Calculated properties

Formula; Space group; Case; Method; Remark; Result
clean a-HfO₂; -; etch step Br2(g) → Br (on 1 Hf and 1 O) + Br (on 1 Hf) (Br2 breaking its Br-Br bond), 1.19 nm² cell; transition-state theory on rev-vdW-DF2//r2SCAN+rVV10; "not checked against measurements; a lower path may exist; one patch of a glass that a learned potential made"; "log10 of the rate constant in reciprocal seconds for surmounting the barrier from the start of the path, at 25 °C 8.4; log10 of the rate constant in reciprocal seconds for surmounting the barrier from the start of the path, at 250 °C 10.2; log10 of the rate constant in reciprocal seconds for surmounting the barrier from the start of the path, at 600 °C 11.1"
indium zinc oxide (amorphous, 1 In per 5 Zn); -; "Zn atom (bonded to 4 O; 3.19 Å from the defect) at two interstitial H from a split H2 (charge 0; as one H on metal and a hydroxyl; the metals nearest to either H are Zn at 1.6 Å, Zn at 2.4 Å, Zn at 2.5 Å, In at 2.6 Å and In at 2.7 Å)"; HSE06 on r2SCAN geometries; "such values missed their lab check; a learned potential made the glass; includes a lasting rearrangement of the glass"; electric quadrupole interaction constant C_Q(⁶⁷Zn) -28.3 MHz
cubic SrTiO₃ (Pm-3m) with Mo at 6.25% of the Ti positions and a dopant density of 1.0 × 10²¹ /cm³; -; periodic array of neutral dopants, at the undoped r2SCAN lattice, site symmetry m-3m; r2SCAN; "not checked against measurements; another form is close in energy, and other methods may prefer it"; "mean NN distance dNN of Mo 1.966 angstrom; off-site displacement of the molybdenum atom 0.00 angstrom; supercell magnetic moment per dopant atom 2 μ_B; mean radius R1 of the replaced atom's first coordination shell in the dopant-free host 1.953 angstrom; average linear lattice expansion if the cell were free to relax 0.132 %; fractional lattice constant change divided by dopant number density 1.26 Å^3"
cassiterite (SnO₂); -; Hg incorporated on the Sn sublattice, charge +1, spin 1/2, about C2h symmetry, nucleus: Sn with 6 O at 2.03 to 2.09 Å, 2.03 Å from the atom with the most spin, mean of 2 alike; HSE06; -; "spin density integrated over the atom's Voronoi cell -0.002 electrons; integrated s spin density inside the atomic PAW sphere -0.004 electrons; local p-channel spin population (PAW-sphere projection) -0.002 electrons; d-projected spin magnetization within the atom's PAW sphere 0.002 electrons"
VN; Fm-3m; in shear on (110) along [1-10], other stresses relaxed; r2SCAN; "not checked against measurements; in r2SCAN the structure is unstable, or nearly so, even before it's strained; run without spin, though a magnetic state lies lower at the highest stress; earlier instabilities weren't tested"; critical engineering shear strain at the stress peak 21 %
H₂O(ads) → OH(ads) + H(ads) on Me-amd-precovered (2.5 nm⁻²) Ir(111); -; 1.61 nm² cell, Me-amd: N,N'-dimethylacetamidinate; harmonic transition-state theory on optB88-vdW//rev-vdW-DF2; the same calculation in rev-vdW-DF2 missed its lab check on clean surfaces' barriers; "lg(k_fwd/s⁻¹) at 200 °C 3.5; lg(k_fwd/s⁻¹) at 300 °C 4.8; lg(k_fwd/s⁻¹) at 400 °C 5.7; 300 °C reverse rate constant per site at unit coverages, log10(k/s⁻¹) 7.8; log10 of the reactive sticking coefficient at 300 °C, neglecting site blocking by the layer -4.3"
SiCl2F2 adsorbed on Si-terminated HfSi(210) (axes b < c < a); -; -; detailed balance with unit sticking on rev-vdW-DF2; this method missed its lab check on binding energies; "lg(k_des/s⁻¹) at T = 200 °C 11.0; lg(k_des/s⁻¹) at T = 300 °C 11.8; lg(k_des/s⁻¹) at T = 400 °C 12.4"
α-quartz SiO₂(0001) with 9.7 × 10¹⁴ F atoms/cm²; -; "etch step (*O)SiF3 + *Si-F → *O-*Si + SiF4(g) (SiF4 leaving, with a neighbour's F; once the site has reacted with 1 HF), 1.44 nm² cell"; rev-vdW-DF2//r2SCAN+rVV10; r2SCAN+rVV10 missed its lab check on barriers; "E_act 2.84 eV; energy barrier for the back reaction from the adsorbed product complex 0.73 eV"
fragmentation of vapor-phase YCl₂(NiPr₂) on electron capture into a structurally rearranged YCl(NiPr₂)⁻ ion and a neutral chlorine atom; -; -; PBE0-D3(BJ)//ωB97X-D3(BJ); not checked against measurements; 0 K thermochemical threshold energy 4.57 eV
otherwise clean Si(001)-2×1 under +1.5% in-plane strain; -; "reaction SiH2Cl* → SiH2* + Cl* (decomposition of an adsorbed fragment; the group's Cl moves to a surface Si atom that is three or more bonds from its site, and its Si atom bonds to a surface Si atom that is two bonds from its site) at the two atoms of one dimer (Si-SiH2Cl and Si-Cl), 2.44 nm² cell"; HSE06-D3(BJ)//r2SCAN+rVV10; "not checked against measurements; the reference surface relaxed to a lower form"; reaction energy for forming the product at the most favourable site found -0.69 eV
HfSiO4; I41/amd; B on Si's site next to a vacancy of O, charge +2, spin 1/2, about Cs symmetry, nucleus: Si with 4 O at 1.62 to 1.63 Å, 3.34 Å from the atom with the most spin, mean of 2 alike; DD-PBE0 on HSE06 geometries; the isotropic part lacks core polarization; "A_iso(²⁹Si) 2.30 MHz; b(²⁹Si) (A∥ = a + 2b) -0.34 MHz"
H_i in amorphous InGaZnO₄ with a low mass density of 4.75 g/cm³; -; 168-atom sample no. 3; HISS + transition-state theory with r2SCAN prefactors; "a learned potential made the glass; the activation energy is too high, to judge by measurements"; log10 of the diffusion pre-exponential factor D0 in cm²/s, charge state +1, 100 to 400 °C -1.7
the reaction CH3N(CH3)CH2CH(O)N(CH3)CH3* → CH3N(CH3)CH2CHN(CH3)CH3* + O* on Co(0001); -; -; r2SCAN+rVV10//rev-vdW-DF2; not checked against measurements; surface reaction energy ΔE, each adsorbate in its own cell -0.21 eV
(Mg, Ta) co-doped monoclinic ZrO₂ (P21/c) with 6.25% Mg and 12.5% Ta on the cation sites; -; stress-free, one quasi-random Zr26Ta4Mg2O64 cell; HSE06 on r2SCAN+rVV10 geometries; not checked against measurements; energy relative to the polar orthorhombic Pca2_1 phase -71.9 meV per formula unit
bixbyite In₂O₃; -; N incorporated on the O sublattice, net spin 0 μB at charge +5 and 1 μB at charge +4; HISS; "it has rearranged away from the named sites; an unsure charge correction; the same atoms are lower as another defect; from an extrapolated curve; such barriers missed their lab check, and real ones can be far lower"; height of the crossing point above the initial-state minimum in the configuration coordinate diagram, electron capture at q = +5 0.33 eV
wurtzite GaN; P6₃mc; In incorporated on the Ga sublattice adjacent to a N vacancy, charge +3, atom: In with 3 N at 2.05 to 2.07 Å, part of the defect; r2SCAN ΔSCF; "such values missed their lab check, which had only other elements; less sure, as charge may have moved towards the hole"; "In 3d BE shift referenced to the indium-on-gallium defect with charge 0 1.93 eV; final-state component of the In 3d CLS (vs. In_Ga with q = 0) -0.20 eV"
reaction Rh(CH2CHCH2)(CO)2* → Rh(CH2CCH2)(CO)2* + H* on Si-terminated MnP-type RhSi(011) (axes b < a < c) precovered with 3.8 CH2CHCH2 per nm²; -; 1.58 nm² cell; harmonic transition-state theory on rev-vdW-DF2; "this method missed its lab check on clean surfaces' barriers; the layer has a lower arrangement that the search missed; the surface itself rearranges; the barrier may be too low, as DFT didn't follow the whole path; may be too fast, as any rise to the separated fragments isn't counted"; "lg(k_fwd/s⁻¹) at 200 °C -0.6; lg(k_fwd/s⁻¹) at 300 °C 2.0; lg(k_fwd/s⁻¹) at 400 °C 3.8"
H(ads) on Al₃Ti(110) (Al termination, CH₃ precoverage 8.6 nm⁻²); -; 1.4 nm² cell; rev-vdW-DF2; "the surface itself rearranges; the layer rearranges into a lower form than its reference; the layer is metastable"; "change in work function due to adsorption -0.02 eV; highest adsorbate normal-mode frequency (harmonic approximation) 1408 1/cm"
monolayer WSe₂; -; one impact of a neutral 15 eV Ar atom, incident along the normal, aimed at a point 0.1 Å from the highest W atom, on a line that passes 1.84 Å from Se at the top and 1.87 Å from Se at the top, slab at 0 K, depths below the host's highest atom, negative above it; r2SCAN molecular dynamics; one trajectory, not a mean; "potential energy gain after 1.3 fs -0.02 eV; potential energy gain after 8.9 fs 0.09 eV; potential energy gain after 16.7 fs 0.94 eV; potential energy gain after 24.9 fs 4.39 eV; potential energy gain after 35.9 fs 11.22 eV; potential energy gain after 38.7 fs 11.86 eV"
the aqueous cleavage of the Si-O bond of Si(OH)-O at a corner of the cube Si8O12, whose other corners bear H (a cluster model of SiO2) by HF; -; 3 further explicit waters, etchant at 1 mol/L, associative path; ωB97M-V/C-PCM//B3LYP-D4; this method missed its lab check; "free energy of the pre-reaction complex with respect to the isolated reactants at 25 °C 27.6 kJ/mol; free energy of TS1 (Si–F formation with H transfer) relative to the isolated reactants at 25 °C 76.7 kJ/mol; Gibbs free energy change for forming the intermediate adduct from the separated reactants at 25 °C 68.0 kJ/mol; G(TS2) − ΣG(isolated reactants) for Si–O bond breaking with 2 H transfers at 25 °C 67.7 kJ/mol; free energy of the product complex with respect to the isolated reactants at 25 °C 10.3 kJ/mol"
rhombohedral LaAlO₃; -; Ca incorporated on the La sublattice adjacent to an O vacancy, charge +1, atom: Ca with 11 O at 2.44 to 2.87 Å and 2 Al at 3.12 to 3.13 Å, part of the defect; PBEsol ΔSCF on r2SCAN geometries; such values missed their lab check, which had only other elements; Ca 2p BE shift referenced to the calcium-on-lanthanum defect with charge -1 0.21 eV
CoSi2; Fm-3m; B migration by the interstitial mechanism, at rest B takes a site of Co and pushes that atom out, under 1 bar each of B2H6 and H2, as if the solution stayed dilute and no compound formed; r2SCAN + harmonic transition-state theory; "not checked against measurements; the lowest interstitial has a host atom off its site, which may take a high barrier to reach; in the undisturbed crystal it would dissolve less, bind to vacancies much more strongly and perhaps move faster; reaching this path from the most stable site may cost more"; log10 P (permeability in atoms/m/s, T = 100 °C) -14.2
dissociation of adsorbed N2H4 into adsorbed NH2NH and H on Br-precovered Mo(321) (6.3 Br atoms per nm²); -; periodic surface cell of 1.11 square nanometres; harmonic transition-state theory on optB88-vdW//rev-vdW-DF2; "the same calculation in rev-vdW-DF2 missed its lab check on clean surfaces' barriers; the barrier may be too high, as the path starts above the reactants' lowest state; any barrier to entering the layer is left out"; log10 of the reactive sticking coefficient at 300 °C, neglecting site blocking by the layer 0.0
fluorine-terminated m-ZrO₂(1̄11) with a F surface density of 18.0 nm⁻²; -; "reaction ZrI2* + F* + HI(g) → ZrI3* + HF(g) at a top Zr atom (originally bonded to 6 F; already out on the surface, 6.4 Å from its lattice site), in a rebuilt form of the surface, 1.33 nm² cell"; RPBE//r2SCAN+rVV10; "not checked against measurements; a state may be metastable; the surface has many rebuilt forms, and lower ones may exist; the surface is metastable, as it has a lower form"; reaction energy ΔE for taking up the ligand 0.54 eV
Rh; Fm3̄m; freestanding 1.21-nm-thick (110)-oriented thin film, 9 atomic layers, with 9.8 H atoms/nm² adsorbed in an ordered layer on the top face; r2SCAN; "not checked against measurements; magnetic here, unlike the bulk, perhaps spuriously"; hydrogen adsorption energy ΔE_ads per adatom (referenced to ½ H₂, negative if favorable, without zero-point correction) -0.52 eV
ZrSiO4; I41/amd; vacancy of Si, charge 0, spin 1, about C1 symmetry, nucleus: O with 2 Zr at 1.97 Å, 2.44 Å from the atom with the most spin; HSE06; "a lower, rearranged state exists; the state is in doubt"; "¹⁷O hyperfine coupling (Axx + Ayy + Azz)/3 -4.96 MHz; axial component of the ¹⁷O hyperfine tensor, (A∥ − A_iso)/2 -3.28 MHz; ¹⁷O quadrupolar coupling constant CQ -0.85 MHz; nuclear quadrupole coupling asymmetry η 0.39; spin density integrated over the atom's Voronoi cell 0.038 electrons; integrated s spin density inside the atomic PAW sphere 0.002 electrons"
AlH3(N(CH3)3) adsorbed on Al-terminated θ-CuAl2(001) precovered with 6.2 I per nm²; -; 1.46 nm² cell; optB88-vdW//rev-vdW-DF2; "the same calculation in rev-vdW-DF2 missed its lab check on clean surfaces; the layer rearranges into a higher form than its reference, and a lower one may exist"; "adsorption energy ΔE_ads (exothermic negative) -1.00 eV; adsorption energy difference from the bare surface (positive if weaker) 0.72 eV"
4H-SiC; -; Mg incorporated on the Si sublattice adjacent to vanadium incorporated on the Si sublattice, 4H polytype, charge +1, spin 1, on the hexagonal site of Si and the quasi-cubic site of Si, about Cs symmetry, nucleus: Si with 4 C at 1.85 to 1.88 Å, 1.85 Å from the atom with the most spin, mean of 2 alike; HSE06; the isotropic part lacks core polarization; "A_iso(²⁹Si) 12.7 MHz; b(²⁹Si) (A∥ = a + 2b) -0.44 MHz"
β-ZrF4(100); -; ligand transfer F* + Ga(CH3)3 → CH3* + GaF(CH3)2, which hands CH3 to a top Zr atom (originally bonded to 6 F), 1.54 nm² cell; r2SCAN+rVV10; "this method missed its lab check on barriers; a higher saddle may lie on the way; a lower path may exist"; "activation energy from the adsorbed state 0.18 eV; saddle-point energy relative to the separated reactants -0.78 eV; energy barrier of the back reaction from the adsorbed products 0.23 eV"
one Sr atom on a free-standing h-BN sheet, one layer thick, with a 21.8° grain boundary built from 5-7 dislocation cores with N-N bonds; -; where it lands from below; r2SCAN+rVV10; -; "Bader partial charge of strontium 1.53 e; Sr magnetic moment (Hirshfeld) 0.00 μ_B; spin moment of the whole cell (N↑ − N↓) 0.0 μ_B; closest Sr–N distance 2.26 angstrom; closest Sr–B distance 2.87 angstrom"
zincblende InP; F4̄3m; P-on-In antisite adjacent to an In vacancy, charge 0, spin 1/2, about Cs symmetry, nucleus: P with 4 In at 2.56 to 2.57 Å, 4.06 Å from the atom with the most spin; HSE06; "a lower, rearranged state exists; the isotropic part lacks core polarization"; "³¹P isotropic hyperfine interaction a_iso 30.4 MHz; anisotropic part of the ³¹P hyperfine tensor, (A∥ − a_iso)/2 14.2 MHz"
Rh in place of one Pd atom in the top plane of the Pd(100) surface; -; -; r2SCAN+rVV10 on rescaled rev-vdW-DF2 geometries; the same calculation in rev-vdW-DF2 missed its lab check on pure metals; "formation energy of substitutional Rh on the Pd site (referenced to the elemental solids) 0.67 eV; segregation energy E_seg with respect to the same type of site at a depth of 3.9 Å (negative if this site is favoured) 0.40 eV"